DFT results

MoTe$_{2}$ (0001) (space group P6$_{3}$/mmc, #194), 2H polytype, 28.4 Å slab, relaxed in the (1×1) cell, cut between atomic planes 3.52 Å apart, Te-terminated on both sides | r²SCAN+rVV10 (remark: may be a surface state) | depth of the highest filled level below the vacuum level 4.97 eV